C3Ge5Si2(11-20) surface (R3m), d_slab = 6.9 Å by DFT (PBE) -> EA 4.3 eV
O4SiSn(010) surface (P2_1/c), d_slab = 6.8 Å by DFT (PBEsol) -> EA 5.9 eV
InGaZnO4 (IGZO) (R3m), (11-20) facet, d_slab = 8.2 Å by PBE0+D3(BJ)-ATM -> EA 3.5 eV
In2GaSb3 (P3m1), (11-20) surface, 9.0 Å film by DFT (PBEsol) -> EA 3.9 eV
β-Si3N4 (P63/m), (0001) surface, 5.9 Å film by PBE+D3(BJ) -> EA 3.8 eV; vs experiment: Si3N4 (amorphous): electron affinity 2 eV
B4N3P (Cm), (010) surface, 6.8 Å film by MS2 -> EA 3.3 eV
AlGaN3Sc(110) surface (I4mm), d_slab = 8.6 Å by HSE03 -> EA 2.2 eV
MgTe2Zn(11-20) surface (P3m1), d_slab = 6.6 Å by DFT (PBEsol) -> EA 3.4 eV
Hf2S2Se4Zr, two-dimensional crystal by DFT (PBE) -> EA 5.1 eV
HgZn2Se3 (Imm2), (100) surface, 4.1 Å film by PBE+D3(BJ) -> EA 3.7 eV
HfSiO4 (hafnium silicate) (P-42_1m), (100) facet, d_slab = 9.0 Å by DFT (PBE) -> EA 2.6 eV
SnO2 (tin dioxide) (Pbca), (010) facet, d_slab = 4.8 Å by PBE+D3 -> EA 6.0 eV; vs experiment: SnO2 (phase not stated): electron affinity 4.3 eV (conduction band minimum relative to vacuum)
SeTeW (P-3m1), two-dimensional crystal, N = 3 layers by HSE06@PBE (remark: doubtful) -> EA 3.2 eV
O4Sn3Zn (Amm2), two-dimensional crystal, 1L by PBE+D3 (remark: doubtful) -> EA 2.6 eV
BrClCuLi(11-20) surface (P3m1), d_slab = 3.9 Å by hybrid DFT (HSE06) -> EA 2.1 eV
hexagonal gallium phosphide(10-10) surface, d_slab = 13.4 Å by DFT (PBE) -> EA 3.9 eV; vs experiment: GaP (F-43m): electron affinity 4 eV (300 K)
cotunnite-type CaH2 (Pnma), (100) surface, 14.8 Å film by r2SCAN+D4 -> EA 2.0 eV
Hg3S2Se(010) surface (Cm), d_slab = 6.3 Å by PBE+D3 -> EA 4.6 eV
In2SeS (R3m), sheet, 3 layers by DFT-LDA (remark: doubtful) -> EA 5.1 eV
AlAs2In(11-20) surface (P3m1), d_slab = 10.4 Å by DFT (r2SCAN) -> EA 3.9 eV
HfZr2S6 (C2/m), sheet, 1 layer by rev-vdW-DF2 -> EA 5.6 eV
Hf2N2O(001) surface (C2/c), d_slab = 4.8 Å by DFT-LDA -> EA 2.5 eV
güggenite (Cu2MgO3), (100) facet, d_slab = 8.1 Å by DFT (PBE) -> EA 4.5 eV
InAlN2 (P3m1), (11-20) surface, 9.8 Å film by DFT-LDA -> EA 4.5 eV